{"compound": "ZrTiSn", "space_group": "I4/mmm", "method": "PBEsol", "density of states within about 0.2 eV of the Fermi level [states/eV per atom]": 1.029, "spin polarisation near the Fermi level [%]": -7.85, "largest spin moment on one atom [μB]": 0.216}
{"compound": "cubic Ni₃Bi₂Se₂", "space_group": "I2₁3, no. 199", "system": "Te_Se defect, 1 in 8", "method": "r2SCAN+SOC", "remark": "doubtful: it includes the strain energy of another functional's geometry", "substitution energy [eV]": 0.7}